- ordered BeGa<sub>0.5</sub>Al<sub>0.5</sub>AsTe (Pm): r2SCAN+rVV10 magnetization M 0.00 Bohr magnetons per atom
- C<sub>4</sub>Ta<sub>3</sub>V (R-3m): r2SCAN magnetization M 0.00 Bohr magnetons per atom
- In<sub>5</sub>Te<sub>6</sub> (C2/m): r2SCAN+rVV10 magnetization M 0.00 Bohr magnetons per atom
- Co3AlSi5 (Imm2): r2SCAN magnetization M 0.00 Bohr magnetons per atom
- BiTe<sub>2</sub> (P-3m1): r2SCAN+rVV10 magnetization M 0.00 Bohr magnetons per atom
- F<sub>16</sub>O<sub>16</sub>P<sub>7</sub>RuTl<sub>8</sub> (Amm2): r2SCAN+rVV10 magnetization M 0.06 Bohr magnetons per atom
- ordered Cd<sub>0.5</sub>Zn<sub>0.5</sub>Te (P-4m2): HSEsol magnetization M 0.00 Bohr magnetons per atom
- C<sub>2</sub>CuTi<sub>3</sub> MAX phase: r2SCAN (remark: the magnetic order is undecided) magnetization M 0.10 Bohr magnetons per atom